We ran r2SCAN meta-GGA on cleavage along a (111) plane doped with Si at Cu sites in copper (space group Fm-3m) (silicon sheet concentration 4.52/nm², equivalent to 1 in every 4 primitive planar cells, neutral supercell, split at an interlayer distance of 2.06 Å) and found that its decohesion stress at 0.25 Å opening without atomic relaxation is 18.0 GPa, its decohesion stress at 0.45 Å opening without atomic relaxation is 20.8 GPa, its decohesion stress at 0.65 Å opening without atomic relaxation is 19.4 GPa, its decohesion stress at 0.9 Å opening without atomic relaxation is 15.9 GPa, its decohesion stress at 1.4 Å opening without atomic relaxation is 9.23 GPa and its decohesion stress at 2.2 Å opening without atomic relaxation is 2.99 GPa.